Q: What does DD-PBE0 on HSE06 geometries give for a substitutional Tl dopant in diamond cubic silicon (Fd$\bar{3}$m, #227) (charge 0, spin 1/2, about C3v symmetry, nucleus: Si with 4 Si at 2.35 to 2.36 Å, 3.71 Å from the atom with the most spin, mean of 3 alike) (remark: probably depends on the cell's size)?
A: The net spin on the atom (in its Voronoi cell) is 0.028 electrons.